{"compound": "uncovered Co(0001) surface", "system": "etch step CH3F(g) → CH3 (on 3 Co) + F (on 3 Co) (CH3F breaking its C-F bond), 0.84 nm² cell", "method": "r2SCAN+rVV10", "Bader charge of the reacting Co at the TS [e]": 0.13, "Bader charge of the reacting C at the TS [e]": 0.11, "Bader charge of the reacting F at the TS [e]": -0.67}
{"compound": "model Cu native oxide (Cu2O(100), [μ-OH] = 5.6 nm⁻²) vs. model SiOCH (methylated a-SiO2, [Si-CH3] = 2.8 nm⁻², [OH] = 1.4 nm⁻²)", "system": "initial uptake of bis(ethylcyclopentadienyl)ruthenium after the inhibitor acetylacetone (enol) (100 Pa; a layer with a one-molecule gap in each cell wherever it stays), precursor at 10 Pa", "method": "transition-state theory on HSE06-D3(BJ)//r2SCAN+rVV10 (no better than guessing on published processes)", "remark": "r2SCAN+rVV10 missed its lab check on sticking probabilities; first steps on ideal surfaces, not a film's selectivity; one patch of a glass that a learned potential made; the slab may have a lower form; this approach missed its lab check on selectivity; uptake on SiOCH may be too high; uptake on oxidised Cu may be too low", "log10 of the uptake rate on oxidised Cu over that on SiOCH at 250 °C": 8.3, "log10 of the uptake rate on oxidised Cu over that on SiOCH at 350 °C": 6.3}
{"compound": "bare Si(001)-2×1 surface", "system": "reaction Si3H8(g) → SiH(SiH3)2* + H* (dissociative adsorption; SiH(SiH3)2 goes to the Ge atom and H to the Si atom) at neighbouring atoms of two dimers in one row (bare Si and bare Ge), 2.36 nm² cell", "method": "transition-state theory on r2SCAN+rVV10", "remark": "this method missed its lab check on barriers; a state with two lone dangling bonds may have a lower, spin-polarized form", "log10 of the surface reaction rate constant in s⁻¹, starting from the adsorbed state, at 800 °C": 10.4, "log10 of the surface reaction rate constant in s⁻¹, starting from the adsorbed state, at 1000 °C": 10.7}
{"compound": "amorphous ternary oxide containing indium and gallium in a mole ratio of 3 to 1", "system": "O atom (bonded to 1 In and 2 Ga at 1.84 to 2.08 Å), defect-free, quenched sample 2", "method": "HSE06 on r2SCAN geometries", "remark": "such values missed their lab check; a learned potential made the glass", "¹⁷O quadrupole coupling C_Q (eQV_zz/h) [MHz]": 5.89}